Calculated properties

CaAu3Zn3 in No. 176; HSE06; calculated band gap 0.00 eV